Computed values

TlTaS2 (space group No. 187); vdW-DF-cx; mass density 8.65 g/cm³; energy above the convex hull of competing phases 21 meV atom⁻¹; N(E_F) 0.40 per eV per atom